GAM run on CdSn5Te6 (C2/m), neutral Sn monovacancy (site 2 of 3), supercell size: 36 atoms, reference: pure elements (remark: doubtful: it includes the strain energy of another functional's geometry) finished: ΔEf = 0.09 eV
GGA-PBEsol run on AlCo3Sc2 (R-3m) finished: density of electronic states g(E) within roughly 0.4 eV on either side of the Fermi level = 1.263 states/eV per atom
TM run on silver aluminate (I-42d), neutral interstitial O, supercell size: 32 atoms, reference: pure elements (remark: doubtful: it includes the strain energy of another functional's geometry) finished: ΔEf = 0.89 eV
rMS-RPBEl run on Ir3Mo2Rh3 (P-6m2) finished: density of electronic states g(E) within roughly 0.4 eV on either side of the Fermi level = 0.710 states/eV per atom
HSE run on Au2Sr3 (R-3), In replacing Au, on 1 of 12 sublattice sites finished: density of electronic states g(E) within roughly 0.4 eV on either side of the Fermi level = 0.601 states/eV per atom
GGA-PBEsol run on WAg (Cmme), (110) surface, 10.3 Å film finished: E_surf = 2.11 J m⁻²
r²SCAN run on lithium ozonide(100) surface (Imm2), film thickness 4.1 Å finished: E_surf = 0.42 J m⁻²
HSE run on GaAl2In2BP6 (Cm) finished: mean nearest-neighbour (NN) distance of aluminum for a coordination number of 4 = 2.358 angstrom, mean nearest-neighbour (NN) distance of indium for a coordination number of 4 = 2.521 angstrom